DFT results

| formula | system | method | remark | result |
|---|---|---|---|---|
| [Fe(C₆H₅O₃)(H₂O)₄]²⁺(aq) | octahedral, sextet, ligand bound by 1 carbonyl O and 1 phenolic O; ligand, in any protonation state: maltolate | B3LYP-D4/C-PCM with 12 explicit outer waters | - | mean bond length from Fe to the ligand's phenolic O 1.984 Å; mean bond length from Fe to the ligand's carbonyl O 2.076 Å; mean Fe–O(H2O) bond length 2.056 Å; number of hydrogen bonds accepted from the solute by outer-shell water molecules 8; number of H-bonds accepted from outer-shell waters 3 |
| aqueous [Fe(C6H5O2)(H2O)4]²⁺ | octahedral, sextet, ligand bound by 1 phenolic O and 1 phenolic OH, protonated at coordinated phenolic O; ligand, in any protonation state: catecholate | B3LYP-D4/C-PCM with 12 explicit outer waters | a ligand is largely a radical, so the oxidation state is only formal | mean bond length from Fe to the ligand's phenolic O 1.975 Å; mean bond length from Fe to the ligand's phenolic OH 2.134 Å; mean Fe–O(H2O) bond length 2.119 Å; number of hydrogen bonds accepted from the solute by outer-shell water molecules 9; number of H-bonds accepted from outer-shell waters 4 |